Simulation summary

InGaZnO4 with an amorphous structure, O atom (bonded to 1 In, 2 Ga and 1 Zn at 1.92 to 2.08 Å), defect-free, quenched sample 6 by r2SCAN (remark: such values missed their lab check; a learned potential made the glass) -> NQCC C_Q for ¹⁷O 1.11 MHz, asymmetry parameter η of the electric field gradient tensor 0.53